First-principles data

[RPBE//r2SCAN+rVV10] pristine InAs(110), etch step *AsH + HF(g) → F (on 1 In) + *AsH-H (HF splitting its H-F bond; once the site has reacted with 1 HF), in-plane cell area of 1.57 nm² (remark: not checked against measurements; other bonds change too): reaction energy of the same dissociation, from separated reactants to the lowest product found (bonding may differ from the equation) = -0.35 eV
[RPBE//r2SCAN+rVV10] hydroxylated hexagonal La2O3(0001), with 10.0 OH per nm², etch step HBr(g) → Br (on 2 La) + H (on 1 OH) (HBr splitting its H-Br bond, starting over La and O), in-plane cell area of 1.20 nm² (remark: not checked against measurements; other bonds change too; the surface has many forms, and lower ones may exist; the surface is metastable, as it has a lower form): reaction energy of the same dissociation, from separated reactants to the lowest product found (bonding may differ from the equation) = -1.55 eV
[r2SCAN+rVV10] amorphous Al2O3 with 7.2 F per nm², etch step HCl(g) → Cl (on 1 Al) + H (on 1 O), with the surface's O-Al and O-Al parted (HCl splitting its H-Cl bond, starting over Al and O), 1.11 nm² cell (remark: not checked against measurements; one patch of a glass that a learned potential made; other bonds change too; the surface is metastable, as it has a lower form): reaction energy of the same dissociation, from separated reactants to the lowest product found (bonding may differ from the equation) = -1.58 eV